Computed values

Mg2PAt [#122] by PBEsol → heat of formation -0.6 eV atom⁻¹
Sc2In2N [R-3m] by r2SCAN → heat of formation -1.1 eV atom⁻¹
fluorite-type AuIn2 by PBEsol → heat of formation -0.3 eV atom⁻¹ [lab value: formation enthalpy -18 kcal/mol (298.15 K)]
TaHfC2 [R3m] by optB86b-vdW → heat of formation -0.6 eV atom⁻¹
NaMg2InSe4 [#121] by HSE06 → heat of formation -1.2 eV atom⁻¹
BaZnSi [#194] by MACE-MPA-0 (machine-learned potential) → heat of formation -0.4 eV atom⁻¹
TaNbMo [I4/mmm] by r2SCAN → heat of formation -0.1 eV atom⁻¹
ordered SiTe1.5S0.5 [#8] by rVV10 → heat of formation -0.1 eV atom⁻¹
Sc3GaO [Pm-3m] by LAK → heat of formation -1.6 eV atom⁻¹
Zn3WN4 [#121] by PET-OMat-S (machine-learned potential) → heat of formation -0.3 eV atom⁻¹
Ba2ZnAsSb [P21/m] by LDA → heat of formation -0.9 eV atom⁻¹
Ca2Cd2SiGe [Imma] by PBEsol → heat of formation -0.4 eV atom⁻¹
AgBiSe [#62] by HSE06 (remark: doubtful: it includes the strain energy of another functional's geometry) → heat of formation -0.1 eV atom⁻¹
SrCaZn2Cl8 [#82] by LDA (remark: doubtful: it includes the strain energy of another functional's geometry) → heat of formation -2.0 eV atom⁻¹
SrWF6 [P312] by BEEF-vdW → heat of formation -3.0 eV atom⁻¹
ZnAg6Al [#187] by r²SCAN+D3(BJ) (remark: doubtful: it includes the strain energy of another functional's geometry) → heat of formation 0.0 eV atom⁻¹
AgInSe2 [#166] by PBEsol+D3(BJ) → heat of formation -0.3 eV atom⁻¹ [lab value: AgInSe2 (I-42d): formation enthalpy -241.8 kJ/mol]
ScSe [P63/mmc] by r2SCAN → heat of formation -1.8 eV atom⁻¹
In5GaP5As [#25] by PET-MAD-S 1.6 (machine-learned potential) → heat of formation -0.4 eV atom⁻¹
LiMgP [#186] by r2SCAN → heat of formation -0.8 eV atom⁻¹
ordered Sn0.25Ge0.75Se [#156] by BEEF-vdW (remark: doubtful: it relaxed to a cell whose proportions differ from the given one's by over 8%) → heat of formation -0.3 eV atom⁻¹
Ca2P [#141] by HSE06 → heat of formation -0.9 eV atom⁻¹
ordered Mg0.5Zn0.5Hf [#99] by PBEsol → heat of formation -0.1 eV atom⁻¹
FeB2 [#166] by MACE-MPA-0 (machine-learned potential) → heat of formation -0.2 eV atom⁻¹
RhPtAs [#216] by AM05 → heat of formation -0.3 eV atom⁻¹
YB2C2 [#140] by LAK → heat of formation -0.5 eV atom⁻¹
LaPdGa5 [#123] by PBEsol → heat of formation -0.5 eV atom⁻¹
Zr2Cu2GeSiAs2 [#115] by HSE06 (remark: doubtful: it includes the strain energy of another functional's geometry) → heat of formation -0.7 eV atom⁻¹
Pb3SeTe2 [#71] by PET-OMat-S (machine-learned potential) → heat of formation -0.5 eV atom⁻¹
Pd2AuCu [#123] by MACE-MPA-0 (machine-learned potential) → heat of formation -0.1 eV atom⁻¹
HfFe4Au [#216] by PBEsol → heat of formation -0.2 eV atom⁻¹
ordered PtSi0.25Ge0.75 [#8] by PBEsol → heat of formation -0.4 eV atom⁻¹